DFT results

With HSE06, we obtain for Zn substituting for Pt in Ti6PtSn (Pm-3) (1 in 4) a substitutional energy of 2.67 eV.
Calculations on a bromine-on-boron substitution in AlB2-type ZrB2 (1/16 substitution) with SCAN yield a DOS within ~0.4 eV of EF of 0.201 states/eV per atom.
Calculations on ordered InAs0.2Sb0.8 (I-4) with MACE-MPA-0+D3(BJ) (machine-learned potential) yield a lowest zone-center optical phonon frequency (negative if imaginary) of 50.26 cm^-1.
With MACE-MPA-0 (machine-learned potential), we obtain for a silver-on-magnesium substitution in MgY2Te4 (I41/amd) (1/4 substitution) a substitutional energy of 1.42 eV.
Calculations on LuBiO4 (I41/a) with MVS yield an effective mass of electrons of 0.32 mₑ.
Calculations on the (10-11) surface of Zr6Fe7 (R-3m) (12.7 Å thick film) with PBEsol yield a total magnetic moment per atom of 0.73 Bohr magnetons per atom.
With PBEsol, we obtain for Hf2Co4Ga3 (C2/m) a minimum interatomic distance of 2.392 Å.
Calculations on a vanadium-on-sulfur substitution in BaMgS2O8 (R-3) (x_V = 16.7%) with HSE06 yield a theoretical largest energy gap near the Fermi level of 3.525 eV, a theoretical gap between the highest occupied and lowest unoccupied levels of 2.072 eV, a net magnetic moment of the simulation cell (spin only) of 1 μ_B and a largest local spin magnetic moment μ_spin of 0.739 μ_B.
With r2SCAN, we obtain for La2Pd2Cu (Immm) a theoretical VBM–CBM gap of 0.00 eV.
Calculations on a silicon-on-tin substitution in CsKZnSn (P21/m) (1/8 substitution) with PBEsol yield a substitutional energy of 0.65 eV.
With r2SCAN, we obtain for O substituting for S in a sheet of BiSF (14.3% O) a theoretical largest energy gap near the Fermi level of 2.229 eV and a theoretical gap between the highest occupied and lowest unoccupied levels of 2.229 eV.
Calculations on Cs2GeCl3Br (Fmm2) with GW (G0W0@PBE) yield a theoretical VBM–CBM gap of 2.73 eV.
Calculations on the (001) surface of KAs (P212121) (17.3 Å thick film) with HISS yield a theoretical VBM–CBM gap of 1.47 eV.
With r2SCAN, we obtain for Heusler MnCo2Si (Fm-3m) an a-axis lattice constant of 5.584 Å. In experiments on it, a = 5.66 Å (L2_1).
Calculations on the (010) surface of In2ZrF6 (C2/m) (7.7 Å thick film) with BEEF-vdW (remark: doubtful: it includes the strain energy of another functional's geometry) yield a surface formation energy of 0.15 J m-2.
Calculations on Hf8InGaC4Te2 (Imm2) with r2SCAN yield a density of 11.57 g/cm^3, a mean nearest-neighbour distance of 2.463 Å, an a-axis lattice constant of 3.397 Å, a b-axis length of 27.48 Å, a lattice parameter c of 5.890 Å and an average distance from Ga to its 6 nearest neighbors of 3.037 Å.